{"formula": "α-cristobalite SiO2(101) with 4.9 Cl per nm²", "case": "reaction BuSH → SBu* + H* (by S-H scission, opening one of the surface's Si-O bonds; BuSH = butanethiol), 1.63 nm² cell", "xc": "ωB97M-V//r2SCAN+rVV10", "remark": "r2SCAN+rVV10 missed its lab check on barriers; a lower path may exist", "ΔE‡ (from the adsorbed state) [eV]": 2.20, "saddle-point energy relative to the isolated reactants [eV]": 1.72}
{"formula": "Cl-terminated Si(001)-(2×1)", "case": "reaction Ge2H6(g) + Cl* → GeH3* + GeH3Cl(g) (exchange with a surface group; the two bonds swap partners) at a surface Si atom, 2.36 nm² cell", "xc": "r2SCAN+rVV10", "remark": "not checked against measurements", "transition-state energy relative to the adsorbed state [eV]": 2.41, "energy of the transition state above the separated reactants [eV]": 2.19}